First-principles data

O-site F dopant in low-density a-InGaZnO₄ (5.24 g/cc), at an O site originally bonded to Ga at 1.81 Å, Ga at 1.86 Å, Zn at 2.00 Å, Fermi level at the conduction band minimum, against ½F2 and ½O2 | HSE06 (remark: a learned potential made the glass; not checked against measurements; one site in one model) | formation energy (charge +1) -1.01 eV | formation energy (charge -1) 0.13 eV
P2* on Ni/Si-terminated NiSi(111) | optB88-vdW//rev-vdW-DF2 (remark: the same calculation in rev-vdW-DF2 missed its lab check) | formation energy (against PH3(g) and H2(g)) -1.69 eV
cyclo[C(CCH)CCHCHCH]* on Ir(211) | rev-vdW-DF2 (remark: this method missed its lab check) | formation energy (against CH4(g) and H2(g)) 6.28 eV
fluorine substituting for oxygen in amorphous indium gallium zinc oxide (In:Ga:Zn = 5:1:3), at an O site originally bonded to In at 2.07 Å, Zn at 2.15 Å, In at 2.23 Å, In at 2.34 Å, Fermi level at the conduction band minimum, against ½F2 and ½O2 | HISS (remark: a learned potential made the glass; not checked against measurements; one site in one model; may include the glass's own relaxation) | formation energy (charge +1) -1.51 eV
cyclo[CCCHCHCH]* on Al-terminated θ-CuAl₂(001) | r2SCAN+rVV10//rev-vdW-DF2 (remark: the same calculation in rev-vdW-DF2 missed its lab check; the surface itself rearranges) | formation energy (against CH4(g) and H2(g)) 6.25 eV
N₂ interstitial in amorphous In-Zn oxide with a cation ratio of In:Zn = 1:3, at a site beside a void where it rests at charge 0 as an N2 molecule, with N bonded to no metal, and N bonded to Zn at 2.26 Å, Fermi level at the conduction band minimum, against N2 gas | HSE06 (remark: a learned potential made the glass; not checked against measurements; without dispersion; one site in one model; includes a lasting rearrangement of the glass) | formation energy (charge 0) 2.25 eV
substitutional nitrogen impurity (N_O) in an amorphous oxide of In and Ga in the atomic ratio 2:1, at an O site originally bonded to Ga at 1.86 Å, Ga at 1.94 Å, In at 2.26 Å, Fermi level at the conduction band minimum, against ½N2 and ½O2 | HSE06 (remark: a learned potential made the glass; not checked against measurements, and a related check on crystals missed; a single hole may be bound too weakly; one site in one model) | formation energy (charge 0) 4.77 eV
Mo(NH₂)(PF₃)₅ bound to the (001) face of β-Mo₂N terminated by both molybdenum and nitrogen | rev-vdW-DF2 (remark: this method missed its lab check) | formation energy (against Mo(s), HF(g), PH3(g), NH3(g) and H2(g)) -11.25 eV
F on O's site in amorphous Ga-Zn oxide (Ga:Zn = 2:1), at an O site originally bonded to Ga at 1.80 Å, Ga at 1.84 Å, Zn at 2.13 Å, Fermi level at the conduction band minimum, against ½F2 and ½O2 | HSE06 (relaxed in HSE06) (remark: a learned potential made the glass; not checked against measurements; one site in one model) | formation energy (charge +1) -0.35 eV
substitutional nitrogen impurity (N_O) in an amorphous oxide of Ga and Zn in the atomic ratio 1:2, at an O site originally bonded to Zn at 1.90 Å, Zn at 1.92 Å, Zn at 1.95 Å, Zn at 2.04 Å, Fermi level at the conduction band minimum, against ½N2 and ½O2 | HISS (remark: a learned potential made the glass; not checked against measurements, and a related check on crystals missed; a single hole may be bound too weakly; one site in one model) | formation energy (charge 0) 4.94 eV
RuH(PF3)2 adsorbed on Al-terminated RuAl(100) | optB88-vdW//rev-vdW-DF2 (remark: the same calculation in rev-vdW-DF2 missed its lab check) | formation energy (against Ru(s), HF(g), PH3(g) and H2(g)) -6.39 eV
F_i in a-In-Ga-Zn-O (In:Ga:Zn = 3:1:1), at a site where it rests at charge -1 as a fluoride ion, with F bonded to In at 2.16 Å, In at 2.25 Å, In at 2.49 Å, Fermi level at the conduction band minimum, against ½F2 | HSE06 (relaxed in HSE06) (remark: a learned potential made the glass; not checked against measurements; one site in one model) | formation energy (charge -1) -3.09 eV
cyclo[CH(SiI)CHCHCHCH] adsorbed on the Ni-terminated (100) surface of δ-Ni₂Si (lattice axes b < a < c) | optB88-vdW//rev-vdW-DF2 (remark: the same calculation in rev-vdW-DF2 missed its lab check) | formation energy (against HI(g), SiH4(g), CH4(g) and H2(g)) 2.64 eV
fluorine substituting for oxygen in amorphous indium gallium zinc oxide (In:Ga:Zn = 1:4:1), at an O site originally bonded to Ga at 1.81 Å, Ga at 1.93 Å, Ga at 1.94 Å, Fermi level at the conduction band minimum, against ½F2 and ½O2 | DD-PBE0 (remark: a learned potential made the glass; not checked against measurements; one site in one model; the ion has left its site, so it's more like an interstitial near a neutral vacancy) | formation energy (charge -1) 0.27 eV
atomic N adsorbed on W(110) | r2SCAN+rVV10//rev-vdW-DF2 (remark: the same calculation in rev-vdW-DF2 missed its lab check) | formation energy (against NH3(g) and H2(g)) -1.17 eV
SiF3 adsorbed on Rh(111) | optB88-vdW//rev-vdW-DF2 (remark: the same calculation in rev-vdW-DF2 missed its lab check) | formation energy (against HF(g), SiH4(g) and H2(g)) -5.16 eV
atomic H on H-precovered Mo(321) (13.5 H/nm²), 1.11 nm² cell | r2SCAN+rVV10//rev-vdW-DF2 (remark: the same calculation in rev-vdW-DF2 missed its lab check on clean surfaces) | formation energy (against H2(g)) -0.52 eV | change in adsorption energy from the clean surface (positive if weaker) 0.37 eV
cyclo[CH2CH2CH2CH2CH] adsorbed on N-terminated ε-TaN(10-11) | rev-vdW-DF2 (remark: this method missed its lab check) | formation energy (against CH4(g) and H2(g)) 2.58 eV
NiCp adsorbed on Si-terminated NiSi2(111) | rev-vdW-DF2 (remark: this method missed its lab check) | formation energy (against Ni(s), CH4(g) and H2(g)) 4.63 eV
CH₂CHNH* on Al/Ni-terminated NiAl(110) | optB88-vdW//rev-vdW-DF2 (remark: the same calculation in rev-vdW-DF2 missed its lab check) | formation energy (against CH4(g), NH3(g) and H2(g)) 2.07 eV
surface-bound CHCHCHCCH on silicon-terminated CoSi₂(111) | RPBE//rev-vdW-DF2 (remark: the same calculation in rev-vdW-DF2 missed its lab check) | formation energy (against CH4(g) and H2(g)) 7.00 eV
cyclo[C(CHC)CCCHCHCH]* on Ru(0001) | r2SCAN+rVV10//rev-vdW-DF2 (remark: the same calculation in rev-vdW-DF2 missed its lab check) | formation energy (against CH4(g) and H2(g)) 8.69 eV
SiCl₃ on Si-terminated C54-TiSi₂(111) | r2SCAN+rVV10//rev-vdW-DF2 (remark: the same calculation in rev-vdW-DF2 missed its lab check) | formation energy (against HCl(g), SiH4(g) and H2(g)) -3.26 eV
NbH3Cp adsorbed on Si-terminated NbSi2(10-12) | RPBE//rev-vdW-DF2 (remark: the same calculation in rev-vdW-DF2 missed its lab check; the surface itself rearranges) | formation energy (against Nb(s), CH4(g) and H2(g)) 4.53 eV
TiB₂ [P6/mmm], neutral V_Ti, rich limits set by the pure elements or spontaneous vacancies, ignoring other compounds | r²SCAN (remark: not checked against measurements; may not be converged with the cell's size) | formation energy (Ti-rich) 5.19 eV | formation energy (B-rich) 1.82 eV
Ru(CH3NC(CH3)NCH2)(Me-amd)(CO)2 adsorbed on Ru/Si-terminated CsCl-type RuSi(110), Me-amd: N,N'-dimethylacetamidinate | rev-vdW-DF2 (remark: this method missed its lab check; some starts fell apart, so it may be short-lived) | formation energy (against Ru(s), CH4(g), NH3(g), H2O(g) and H2(g)) 10.63 eV
interstitial H in amorphous Ga-Zn oxide (Ga:Zn = 5:1), mean over 3 sites with 2 Ga + 1 Zn around the hydroxyl's O, Fermi level at the conduction band minimum, against ½H2 | HSE06 (remark: a learned potential made the glass; not checked against measurements) | formation energy (charge +1) 0.23 eV
Si-terminated hexagonal MoSi₂(101̄1) with adsorbed Mo(OH)Cl₄ | rev-vdW-DF2 (remark: this method missed its lab check; the surface itself rearranges) | formation energy (against Mo(s), HCl(g), H2O(g) and H2(g)) -4.05 eV
Zn(Me-amd) adsorbed on Cu(111), Me-amd: N,N'-dimethylacetamidinate | RPBE//rev-vdW-DF2 (remark: the same calculation in rev-vdW-DF2 missed its lab check) | formation energy (against Zn(s), CH4(g), NH3(g) and H2(g)) 5.56 eV
N vacancy near the interface of SiO₂ on Si₃N₄, 5.0 Å into the amorphous Si3N4 from interface 2, at a site bonded to 3 Si, Fermi level at the VBM of amorphous Si3N4, against N2 molecules | r²SCAN (remark: one site in one model; not checked against measurements) | formation energy (charge +1) 2.27 eV | formation energy (charge 0) 3.52 eV | formation energy (charge -1) 3.83 eV
SiCl2N(C(CH3)(NCH3))(CH3) adsorbed on Sc/Si-terminated ScSi(010) (axes c < a < b) | rev-vdW-DF2 (remark: this method missed its lab check) | formation energy (against CH4(g), NH3(g), SiH4(g), HCl(g) and H2(g)) -0.43 eV
atomic C adsorbed on Si-terminated MnP-type RhSi(011) (axes b < a < c) | rev-vdW-DF2 (remark: this method missed its lab check) | formation energy (against CH4(g) and H2(g)) 2.91 eV